Computed values

1. AuMgCsSe2 in Cmme: PET-OMat-S (machine-learned potential) lowest Γ-point phonon frequency excluding acoustic modes (imaginary reported as negative) 24.87 1/cm
2. LaPd2Si in R-3m: HISS density of electronic states g(E) within roughly 0.2 eV on either side of the Fermi level 0.393 states/eV per atom, average Fermi velocity 7.174 10⁵ m/s, GH 24.59 GPa, aggregate Young's modulus Y (VRH) 68.48 GPa, elastic stiffness c11 162.5 GPa, elastic stiffness c12 87.77 GPa
3. ZnLi4As2 in R-3m: DFT-PBEsol elastic stiffness c13 9.41 GPa, elastic stiffness c33 87.47 GPa, elastic stiffness c44 2.77 GPa, polycrystalline Poisson's ratio ν (Hill average) 0.319
4. Sc2Si2Se7 in C2/m: DFT (r2SCAN) lowest Γ-point phonon frequency excluding acoustic modes (imaginary reported as negative) -127.1 1/cm, average high-frequency dielectric constant 8.438, direction-averaged n(0) 2.905
5. PtPdSb2 in P-3m1: r2SCAN+SOC density of electronic states g(E) within roughly 0.2 eV on either side of the Fermi level 0.452 states/eV per atom
6. KGaTe2 in I-42d: DFT (r2SCAN) formation energy per atom -0.81 eV atom⁻¹
7. MgCu2Cd in Fm-3m: mBEEF mean atomic volume 15.3 Å³/atom
8. Hf3TaPd2 in P4mm: DFT (LDA) (remark: doubtful: the result may owe much to the strain of another method's geometry) density of electronic states g(E) within roughly 0.2 eV on either side of the Fermi level 0.599 states/eV per atom
9. MgAl2SnAs4 in I-42m: hybrid DFT (HSE06) formation energy per atom -0.50 eV atom⁻¹
10. Al3As2Sb in I-4m2, at 6 GPa: rSCAN theoretical bandgap 1.35 eV
11. InYSe2 in R3m: DFT (r2SCAN) theoretical density 5.207 g/cm3, average nearest-neighbor distance 2.963 Å, lattice parameter a 4.121 Å, unit-cell parameter c 23.53 Å, ⟨d⟩ from the Y site to its 6 NNs 2.875 Å
12. Ag2ZnSiSe4 in I-4: DFT (r2SCAN) theoretical density 5.378 g/cm3, average nearest-neighbor distance 2.404 Å, lattice parameter a 5.978 Å, unit-cell parameter c 10.80 Å, ⟨d⟩ from the Si site to its 4 NNs 2.291 Å
13. Na2Hg2TeSe in C2/m: LMBJ electron effective mass m* 0.37 m_e
14. AlGa2In2Sb5 in R3m: PET-OMat-S (machine-learned potential) elastic stiffness c44 19.90 GPa, polycrystalline Poisson's ratio ν (Hill average) 0.275, hardness (Vickers, empirical estimate) 3.312 GPa, longitudinal wave velocity of the polycrystalline aggregate 3.723 km/s, aggregate shear-wave velocity VS 2.072 km/s, Debye temperature derived from elastic moduli 214.9 K
15. Al2InScN4 in C2/m: DFT-PBEsol GH 145.1 GPa, aggregate Young's modulus Y (VRH) 357.7 GPa, polycrystalline Poisson's ratio ν (Hill average) 0.233, longitudinal wave velocity of the polycrystalline aggregate 8.661 km/s, aggregate shear-wave velocity VS 5.111 km/s
16. AgCuCa10 in I4/mmm, -2.4% biaxial strain in the (110) plane: DFT (r2SCAN) theoretical bandgap 0.00 eV
17. LiNaO in Cmmm: MACE-MPA-0+D3(BJ) (machine-learned potential) (remark: doubtful: the cell and its end members may not have kept one structure) formation energy referenced to the P42/mnm phases of Li2O and Na2O 31.90 meV atom⁻¹
18. Pb8Zr3Hf in Cm: PET-OMAD-S (machine-learned potential) formation energy per atom -0.06 eV atom⁻¹
19. In4TlBr5 in Immm: PET-MAD-S 1.6 (machine-learned potential) mean atomic volume 36.2 Å³/atom
20. GeSi3 in Cmcm, -2.25% biaxial strain in the (001) plane: DFT (LDA) (remark: doubtful: the gap is so narrow that the bands may be crossed or inverted) theoretical direct gap Eg,dir 0.148 eV
21. Zr4Pt4PbGeSn2 in Cm: DFT-PBEsol (remark: doubtful) electron effective mass m* 0.88 m_e
22. ZnCd2Al3Bi3Se3 in Cm: DFT (r2SCAN) ⟨d⟩ from the Se site to its 4 NNs 2.620 Å
23. La2YCl3 in C2/m: SevenNet-l3i5 (machine-learned potential) (remark: doubtful: it includes the strain energy of another functional's geometry) formation energy referenced to the R-3m phases of YCl and LaCl 36.56 meV atom⁻¹
24. CdAu2I4 in P-42m: TASK theoretical bandgap 1.91 eV
25. GaNi2Sr2Ge in P4mm: r2SCAN-L density of electronic states g(E) within roughly 0.2 eV on either side of the Fermi level 0.812 states/eV per atom
26. SnCr2MgO6 in R3: DFT (r2SCAN) theoretical density 5.468 g/cm3, average nearest-neighbor distance 1.989 Å, lattice parameter a 5.123 Å, unit-cell parameter c 13.75 Å, ⟨d⟩ from the Mg site to its 6 NNs 2.098 Å
27. La2OTeS in Ima2: MACE-MPA-0 (machine-learned potential) bulk modulus 64 GPa
28. YSc6N7 in I4/mmm: hybrid DFT (HSE06) theoretical density 4.581 g/cm3, average nearest-neighbor distance 2.221 Å, lattice parameter a 3.227 Å, unit-cell parameter c 31.80 Å, ⟨d⟩ from the Y site to its 6 NNs 2.324 Å
29. PbCdSn2Se4 in C2/m, +3% biaxial strain in the (010) plane: DFT (r2SCAN) strain energy Es 11.27 meV atom⁻¹, mean in-plane stress σ∥ (positive = tensile) 2.030 GPa
30. TaScMg2O6 in R3, +1.5% biaxial strain in the (0001) plane: DFT-PBEsol mean atomic volume 11.2 Å³/atom
31. BaSe2S in P-421m: hybrid DFT (HSE06) lattice parameter a 7.185 Å, unit-cell parameter c 4.359 Å, theoretical density 4.832 g/cm3, average nearest-neighbor distance 2.506 Å, minimum distance from S to its nearest neighbors 2.228 Å, longest S bond length in the first coordination shell 2.228 Å
32. wurtzite CdS in P63mc, +2% uniaxial strain along [0001], other dimensions held: AM05 strain energy Es 2.404 meV atom⁻¹, σ (uniaxial, tension positive) 1.848 GPa